compound & space group & functional & lattice parameter a [angstrom] & crystal density [g/cm³] & mean distance to the closest neighbouring atom [angstrom] & d_min(F–first shell) [angstrom] & longest F bond length in the first coordination shell [angstrom] \\
\hline
cubic Cs₂F₆NaRh & Fm3̄m & r²SCAN & 8.727 & 5.054 & 2.256 & 2.002 & 2.002 \\